First-principles data

Within DFT (PBE), Ca₂ScNbO₆ (P4/mmm) is found to have a volume of 13.2 A^3/atom.
Within PBE0@PBE, a nanosheet of GaTeCl is found to have a calculated electronic band gap of 3.78 eV.
RuRe₄ (I4/mmm) (pressure: 3 GPa) was studied in DFT (PBE), where its a-axis length equals 2.743 Å, its lattice parameter c equals 19.45 Å, its ρ_calc equals 19.21 g/cc, its avg. NN distance rNN equals 2.727 Å and its average nearest-neighbor distance at the 12-coordinate Re site equals 2.749 Å.
Within DFT-LDA, WGeO₄ (P4/mmm) (remark: without LO-TO splitting) is found to have a highest optical phonon frequency at Γ of 650 1/cm.
Within r2SCAN meta-GGA, LiHgAs₃O₆ (R3) is found to have a calculated electronic band gap of 2.57 eV.
Within DFT (PBEsol), LiBaF3 (Pm-3m) (+1.5% shear strain between [110] and [001]) is found to have an εs of 15.1. Experimentally, unstrained LiBaF3 (cubic, Pm-3m) has a static permittivity of 11.71.
Within vdW-DF-C09, FePt₂Ni (P4/mmm) is found to have a net spin moment of 1.18 μB per atom.
Hg3S2Se (P3m1) was studied in PW91 (remark: doubtful), where its elastic modulus C44 equals 12.53 GPa, its Poisson's ratio νH in the Hill approximation equals 0.365, its longitudinal sound velocity vl (polycrystalline) equals 3.025 km/s, its aggregate shear-wave velocity VS equals 1.395 km/s and its θD^el equals 153.6 K.
Hf2Ti3MoN6 (Cm) was studied in SevenNet-0 (machine-learned potential), where its enthalpy of formation equals -1.53 eV atom⁻¹.
Within PET-MAD-S 1.6 (machine-learned potential), InGa₃Al₂N₆ (Cm) (+1% (001) biaxial strain, out-of-plane dimension fixed) is found to have a strain energy per atom of 3.102 meV atom⁻¹ and an average in-plane stress (tensile positive) of 4.189 GPa.
A nanosheet of Sb₂Se₂Te (in-plane εxx = εyy = +1.6%) was studied in DFT-LDA, where its avg. NN distance rNN equals 2.892 Å, its distance between the outermost atomic planes equals 6.782 Å, its minimum distance from Sb to its nearest neighbors equals 2.792 Å and its maximum first-shell bond length around antimony equals 2.977 Å.
LiTi3O4 (Cmmm) (at 15 GPa) was studied in r2SCAN meta-GGA, where its a-axis length equals 5.864 Å, its b equals 8.079 Å, its lattice parameter c equals 2.882 Å, its ρ_calc equals 5.219 g/cc, its avg. NN distance rNN equals 1.990 Å and its minimum distance from O to its nearest neighbors equals 1.917 Å.
ReMoSSe₃ (P3m1) was studied in PBE+D3(BJ), where its ρ_calc equals 8.197 g/cc, its avg. NN distance rNN equals 2.485 Å, its a-axis length equals 3.202 Å, its lattice parameter c equals 12.57 Å and its average nearest-neighbor distance at the 6-coordinate Re site equals 2.529 Å.
Within DFT (PBEsol), rhombohedral BiAlO₃ (R3c) (pressure: 2.5 GPa) is found to have a volume of 10.8 A^3/atom.
CuRh2O4 (Fd-3m) (+1% biaxial strain in the (001) plane, other dimensions held) was studied in revPBE, where its net spin moment equals 0.00 μB per atom.
LiBiO₂ (I4₁/amd) was studied in DFT (PBE), where its harmonic mean of the directional hole effective masses equals 0.169 mₑ.
Sn₄GeSi₇ (Pm) was studied in DFT (PBE), where its calculated minimum direct band gap equals 0.268 eV.
Li2MgPb (Fm-3m) was studied in DFT (PBEsol), where its density of electronic states g(E) within roughly 0.2 eV on either side of the Fermi level equals 0.245 states/eV per atom, its avg. Fermi velocity vF equals 8.641 10⁵ m/s, its intraband plasma frequency ωp (isotropic average) equals 5.023 eV and its ρ × λ (directional average) equals 17.93 10⁻¹⁶ Ω m².
zirconium thallium carbide (P6₃/mmc) was studied in DFT-LDA, where its enthalpy of formation equals -0.76 eV atom⁻¹.
Sc₂Al₃BN₆ (P3m1) was studied in DFT (PBE), where its harmonic mean of the directional hole effective masses equals 1.364 mₑ.
In₂AlSbAs₂ (P3m1) was studied in PW91 (remark: doubtful: it includes the strain energy of another functional's geometry), where its enthalpy of formation equals -0.23 eV atom⁻¹.
YCuSe₂ (P2₁/c) was studied in BLYP, where its harmonic mean of the directional hole effective masses equals 0.321 mₑ.
Within DFT (PBEsol), ordered AlP₀.₄As₀.₆ (R3m) is found to have a ρ_calc of 3.203 g/cc, an avg. NN distance rNN of 2.407 Å, an a-axis length of 3.954 Å and an average nearest-neighbor distance at the 4-coordinate Al site of 2.422 Å.
Within r2SCAN+D3(BJ), rutile MgF2 (P42/mnm) (-3.6% biaxial strain in the (001) plane, other dimensions held) is found to have a strain energy per atom of 23.53 meV atom⁻¹ and an average in-plane stress (tensile positive) of -10.63 GPa.